DFT results

Q: What does AM05 give for SnMn2YSi (space group Cmcm, No. 63) (remark: doubtful: it includes the strain energy of another functional's geometry)?
A: The energy of mixing from YMn2Si2 and YMn2Sn2 in the I4/mmm structure is 106.9 meV/atom.